According to r²SCAN, tetragonal MgLaB12 (space group P4/mmm) has a ρλ product along the least favorable axis of 38.8 ×10⁻¹⁶ Ω m². According to r²SCAN, monoclinic Sr5Ge5Si2 (space group C2/m) has a ρλ product along the least favorable axis of 119 ×10⁻¹⁶ Ω m².